Computed values

[harmonic transition-state theory on optB88-vdW//rev-vdW-DF2] the reaction chain-C6* → CCCC* + C2* on Al/Co-terminated CoAl(110), chain-C6: a chain of bare carbon atoms (remark: the same calculation in rev-vdW-DF2 missed its lab check on barriers; the program warned about an electronic state; the barrier may be too low, as DFT didn't follow the whole path): log₁₀(k_−1/s⁻¹), reverse step, per site with θ = 1 for each reacting adsorbate, T = 300 °C = 0.5
[rev-vdW-DF2] the reaction Ru(C6H6)(chd)* → Ru(cyclo[CCHCHCHCHCH])(chd)* + H* on Ru(0001) precovered with 7.5 H per nm², 1.59 nm² cell, chd: 1,3-cyclohexadiene (remark: this method missed its lab check on clean surfaces' barriers; any barrier to entering the layer is left out): TS energy vs. gas-phase reactant = -0.78 eV
[DFT (r2SCAN)] amorphous In-Ga-Zn-O (In:Ga:Zn = 2:1:3), Zn atom (bonded to 3 O; to 4 O without the defect; 1.61 Å from the defect) at an O vacancy (charge 0; the missing O was bonded to 2 In and 2 Zn; nearest metals Zn at 1.6 Å, In at 1.7 Å, In at 2.4 Å, Zn at 2.4 Å and Zn at 3.7 Å) (remark: such values missed their lab check; a learned potential made the glass): C_Q(⁶⁷Zn) = -12.5 MHz, electric field gradient asymmetry parameter = 0.70
[DFT (r2SCAN)] amorphous In-Ga-Zn-O (In:Ga:Zn = 2:2:1), O atom (bonded to 1 In and 2 Ga; 3.84 Å from the defect) at interstitial H (charge -1; as H on metal; nearest metals In at 1.7 Å, Ga at 2.5 Å, Ga at 2.6 Å, Zn at 3.2 Å and Ga at 3.3 Å) (remark: such values missed their lab check; a learned potential made the glass; usually not the lowest form at this charge; includes a lasting rearrangement of the glass): NQCC C_Q for ¹⁷O = 5.40 MHz, electric field gradient asymmetry parameter = 0.50
[DFT (r2SCAN)] polar orthorhombic HfO₂ (Pca2₁), interstitial H neighboring a substitutional Si impurity at the Hf site (Hᵢ–Si_Hf), charge +1, C1 symmetry, atom: the defect's Si, with 6 O and 1 H as neighbours: Einstein wavenumber ν̃_E in the stiffest direction with the remaining atoms held fixed = 514 1/cm, second-highest vibrational wavenumber from the single-atom partial Hessian (all other atoms frozen) = 467 1/cm, Einstein wavenumber along the softest principal axis (all other atoms fixed) = 433 1/cm
[RPBE] intact Hf–O bond near the amorphous HfO₂/amorphous In₂O₃ interface, 2.0 Å into the amorphous HfO2 from interface 1, total charge 0, reaction: among the atoms of Hf-O + HF, a step that breaks O-H and forms O-H (remark: one path at one site in one model; not checked against measurements): ΔEIS vs. neutral site + HF(g) = 0.04 eV, EFS relative to neutral site + HF(g) = 0.41 eV
[rev-vdW-DF2 with HSE06 band edges] GeAsSe (Pnna), interstitial Co, with the pure elements as reservoirs (remark: a lower state may be missing; not checked against measurements): ΔHf (EF = E_VBM + Eg/2) = 1.41 eV, equilibrium charge state for a mid-gap Fermi level = 1 e
[ωB97M-V//ωB97X-D3(BJ)] the gas-phase dissociation Ni(MeCp)(allyl)⁻ → Ni(allyl) + MeCp⁻ (remark: not checked against measurements): energy change on dissociation at 0 K = 2.53 eV